Ge<sub>3</sub>WN<sub>4</sub> in P3m1, #156 by DFT-r2SCAN => magnetic moment 0.0 μB per atom
SnRuMn<sub>2</sub> in Pmmn, #59 by DFT-r2SCAN => magnetic moment 0.0 μB per atom
TaNbGe2As6 in P-1 by r2SCAN+rVV10 => magnetic moment 0.0 μB per atom
AlSi<sub>3</sub>C<sub>3</sub>N in R3m, #160 by DFT-r2SCAN => magnetic moment 0.0 μB per atom
RuZrO<sub>4</sub> in I4<sub>1</sub>md, #109 by r2SCANh => magnetic moment 0.0 μB per atom
Nb<sub>6</sub>Mg<sub>3</sub>O<sub>11</sub> in P-3m1, #164 by DFT-r2SCAN => magnetic moment 0.0 μB per atom
PtZr<sub>4</sub>Si<sub>4</sub> in C2/m, #12 by DFT-r2SCAN => magnetic moment 0.0 μB per atom
MnK<sub>2</sub>Br<sub>4</sub>Cl<sub>2</sub> in C2/m, #12 by r2SCAN+U+rVV10 => magnetic moment 0.0 μB per atom
Be<sub>3</sub>HgO<sub>4</sub> in I-4m2, #119 by r2SCAN+rVV10 => magnetic moment 0.0 μB per atom
BaTaAg in P-3m1 by DFT-r2SCAN (remark: the magnetic order is undecided) => magnetic moment 0.0 μB per atom
Ca<sub>3</sub>CSe in Imm2, #44 by DFT-r2SCAN => magnetic moment 0.0 μB per atom
MoTiNiO<sub>6</sub> in Pbcn, #60 by r2SCAN+U (remark: the magnetic order is undecided) => magnetic moment 0.0 μB per atom
Cr<sub>2</sub>Ge<sub>3</sub>O<sub>10</sub> in Cm, #8 by r2SCAN+rVV10 => magnetic moment 0.3 μB per atom
Ta2WO7 in P21 by r2SCAN+rVV10 => magnetic moment 0.0 μB per atom
Al<sub>5</sub>GaBe<sub>2</sub>Si<sub>2</sub>N<sub>10</sub> in P2<sub>1</sub>, #4 by DFT-r2SCAN => magnetic moment 0.0 μB per atom
AlLaO<sub>3</sub> in I-4, #82 by DFT-r2SCAN => magnetic moment 0.0 μB per atom
V<sub>3</sub>LaO<sub>6</sub> in P4<sub>2</sub>/n, #86 by r2SCAN+U => magnetic moment 0.6 μB per atom
Zn4HfN4 in P1 by DFT-r2SCAN => magnetic moment 0.0 μB per atom
RhLaB in C2/m, #12 by DFT-r2SCAN => magnetic moment 0.0 μB per atom
In<sub>2</sub>GeSe<sub>2</sub> in P2<sub>1</sub>/m, #11 by r2SCAN+rVV10 => magnetic moment 0.0 μB per atom
Nb<sub>2</sub>Ta<sub>4</sub>O<sub>15</sub> in C2/m, #12 by DFT-r2SCAN => magnetic moment 0.0 μB per atom
HgCu<sub>3</sub>S<sub>8</sub> in R-3, #148 by r2SCAN+rVV10 => magnetic moment 0.0 μB per atom
TiP<sub>2</sub>Se<sub>6</sub> in Fdd2, #43 by r2SCANh => magnetic moment 0.0 μB per atom
TiAgLi<sub>4</sub>Si<sub>2</sub>O<sub>9</sub> in P4mm, #99 by DFT-HSE06 => magnetic moment 0.0 μB per atom
PtO<sub>7</sub>N<sub>2</sub> in P-3, #147 by r2SCAN+rVV10 => magnetic moment 0.0 μB per atom
SnSe<sub>3</sub> in Pnma, #62 by r2SCAN+rVV10 => magnetic moment 0.0 μB per atom
PtY<sub>2</sub>Se<sub>4</sub> in P4/mmm, #123 by r2SCAN+rVV10 => magnetic moment 0.0 μB per atom
AgGeSb<sub>2</sub> in R-3m, #166 by r2SCAN+rVV10 => magnetic moment 0.0 μB per atom
TlGaSe2 in I4/mcm by r2SCAN+rVV10 => magnetic moment 0.0 μB per atom
Zn<sub>2</sub>Cu<sub>2</sub>O<sub>3</sub> in P6<sub>3</sub>/mmc, #194 by DFT-r2SCAN (remark: the magnetic order is undecided) => magnetic moment 0.0 μB per atom
La4CuMn3P3O4Te in Pmm2 by DFT-r2SCAN => magnetic moment 0.0 μB per atom
PdSiSe3 in Cmmm by r2SCAN+rVV10 => magnetic moment 0.0 μB per atom